{"formula": "BiO3Sc", "sg": "P-1", "case": "neutral Sc-on-Bi antisite defect, 30-atom supercell, elemental reference states", "xc": "TM", "remark": "doubtful: it includes the strain energy of another functional's geometry", "energy of formation [eV]": -4.9}